First-principles data

| Crystal | Space group | System | Method | Remark | Result |
|---|---|---|---|---|---|
| V$_{7}$Al$_{45}$ | No. 12 | (20$\bar{1}$) surface | r²SCAN | - | r²SCAN adsorption energy of H -0.58 eV; r²SCAN adsorption energy of Cl -2.04 eV; r2SCAN-calculated ΔΔE_ads(H − Cl) 1.46 eV |
| H$_{14}$SiC$_{4}$N$_{2}$F$_{6}$ | No. 2 | - | HSE06 | - | computed E$_{g}$^dir 9.22 eV |
| CdSnGeAsP | No. 1 | - | r2SCAN+rVV10 | - | bulk elastic modulus 62 GPa |
| Sr$_{2}$PtZn$_{3}$ | No. 8 | (20$\bar{1}$) surface | r²SCAN | on the first side of (20−1), C next to Sr, H to Pt | dissociative chemisorption energy of CH$_{4}$ with fragments on neighbouring sites at the r²SCAN level 0.24 eV |
| BaThPd2P2 | P63/mmc | - | r²SCAN | - | bulk elastic modulus 94 GPa |
| Zn$_{2}$VO$_{4}$ | No. 74 | (110) surface | r²SCAN | - | adsorption energy of the undissociated H$_{2}$ molecule with the r²SCAN meta-GGA -0.13 eV |
| Pd$_{2}$PtBi | No. 51 | - | r²SCAN | - | density 14.67 g cm⁻³; energy above the convex hull of competing phases 36 meV/atom; cohesive energy of the solid 4.21 eV atom⁻¹; density of states at the Fermi level 0.39 per eV per atom |
| Bi$_{3}$Al$_{5}$O$_{12}$ | No. 230 | substitutional palladium on the bismuth site (Pd$_{Bi}$) | the study of a defect (r2SCAN, against HSE06's band edges) | - | defect formation energy (DFE) with E$_{F}$ at the center of the band gap, under defect-favoring growth conditions 0.89 eV; formation energy of the defect on its preferred site (Fermi level at midgap, most favourable chemical potentials) 0.89 eV |